Simulation summary

Formula; System; Functional; Remark; Minimum E_seg with respect to an equivalent bulk CuAl2 site (negative if bound) [eV]
θ-CuAl2 (211) twin boundary with Mg replacing Al; areal solute density 1.36 atoms/nm²; DFT (PBEsol); "not checked against measurements; may include another fault beside the boundary"; -0.28